Simulation summary

I substitutional at the Se site of freestanding single-layer InSe by r²SCAN+rVV10 (remark: depends on the cell's size; such values missed their lab check) => (0/1−) acceptor level above the valence band 1.70 eV, (0/1−) acceptor level below the conduction band 0.37 eV, (0/-1) charge transition level relative to the vacuum level -4.57 eV
gas-phase reaction BiH2Cl → BiH + HCl by transition-state theory on r²SCAN-D4//ωB97M-V (remark: not checked against measurements; the products need a change of spin) => lg(k∞/s⁻¹) at T = 200 °C -1.6, lg(k∞/s⁻¹) at T = 300 °C 1.1, lg(k∞/s⁻¹) at T = 400 °C 3.0
gaseous ReO2, name: rhenium dioxide by r²SCAN-D4//ωB97X-D3(BJ) (remark: not checked against measurements; a ground state's spin is unsure) => adiabatic ionization energy 9.18 eV
N at the coincidence interface of Cu(111) with Ti-terminated TiN(111), one solute atom per 0.66 nm², matched at 4:3 surface cells, rotated by 30°, TiN strained by -2.4% and -2.4% by GGA-PBEsol (remark: the same calculation in r2SCAN missed its lab check; an idealized interface, with no sites tried inside the TiN; the conductor would break within itself first) => Δ(2γ_int) per solute atom in the Rice-Wang model, solute on the TiN fracture surface (negative = embrittling) -1.47 eV